{"compound": "TiWPtAl3", "space_group": "Amm2, #38", "method": "DFT (PBEsol)", "DOS near EF (about ±0.2 eV) [states/eV per atom]": 0.364, "GH [GPa]": 82.38, "Young's modulus (Voigt–Reuss–Hill average) [GPa]": 213.0, "ν_VRH": 0.293, "aggregate compressional wave velocity VP [km s⁻¹]": 5.460, "S-wave velocity of the polycrystalline material [km s⁻¹]": 2.956}
{"compound": "TiPdAu", "space_group": "I4mm, #107", "system": "-0.5% (110) biaxial strain", "method": "HSEsol", "DOS near EF (about ±0.2 eV) [states/eV per atom]": 0.327, "mean magnitude of the group velocity on the Fermi surface [10⁵ m/s]": 5.332, "strain energy [meV per atom]": 0.984, "⟨σ∥⟩ (tension positive) [GPa]": -2.061}
{"compound": "Si3CGe2", "space_group": "I-4m2", "system": "-3.6% uniaxial strain along [110], other dimensions held", "method": "BLYP", "DOS near EF (about ±0.2 eV) [states/eV per atom]": 0.056, "strain energy [meV per atom]": 11.78, "uniaxial tensile stress (negative in compression) [GPa]": -5.730}
{"compound": "HfCrAg", "space_group": "P4/nmm", "system": "on the lattice of HfNbAg", "method": "WC", "DOS near EF (about ±0.2 eV) [states/eV per atom]": 0.851}
{"compound": "ScNb2Si", "space_group": "P4/mmm, #123", "method": "optB86b-vdW", "DOS near EF (about ±0.2 eV) [states/eV per atom]": 0.828}
{"compound": "Ru3PdAl4", "space_group": "Pmmm, #47", "method": "HSE06 hybrid DFT", "DOS near EF (about ±0.2 eV) [states/eV per atom]": 0.226}
{"compound": "Ba2VSbO6", "space_group": "Fm-3m", "method": "r²SCAN+SOC", "remark": "doubtful: the run may have ended in a false, metastable or unconverged electronic or spin state", "DOS near EF (about ±0.2 eV) [states/eV per atom]": 0.542}
{"compound": "ordered Si1.5Ge0.5C", "space_group": "I-4m2, #119", "system": "-1.5% (100) biaxial strain", "method": "r2SCAN meta-GGA", "DOS near EF (about ±0.2 eV) [states/eV per atom]": 0.141, "ħω_p (directional average) [eV]": 3.531, "direction-averaged resistivity scaling figure of merit (ρ0λ) [10⁻¹⁶ Ω m²]": 30.56, "strain energy [meV per atom]": 3.543, "⟨σ∥⟩ (tension positive) [GPa]": -3.454}
{"compound": "CaYPt2", "space_group": "P4/mmm, #123", "system": "+1.5% strain along [001], no Poisson relaxation", "method": "MS0", "DOS near EF (about ±0.2 eV) [states/eV per atom]": 0.433, "strain energy [meV per atom]": 2.077, "uniaxial tensile stress (negative in compression) [GPa]": 1.815}
{"compound": "CrNiIrPt", "space_group": "Pmmm, #47", "method": "HISS", "DOS near EF (about ±0.2 eV) [states/eV per atom]": 0.490, "spin polarization around the Fermi energy [%]": 1.43, "maximum site-projected spin moment [Bohr magnetons]": 3.435}
{"compound": "TaWCSe2", "space_group": "P3m1, #156", "method": "rev-vdW-DF2", "DOS near EF (about ±0.2 eV) [states/eV per atom]": 0.359, "GH [GPa]": 42.69, "Young's modulus (Voigt–Reuss–Hill average) [GPa]": 105.9, "elastic stiffness c11 [GPa]": 230.0, "elastic stiffness c12 [GPa]": 60.44, "elastic stiffness c13 [GPa]": 21.55}
{"compound": "NaZr2BiTe2", "space_group": "R-3m, #166", "method": "r2SCAN meta-GGA", "DOS near EF (about ±0.2 eV) [states/eV per atom]": 0.391}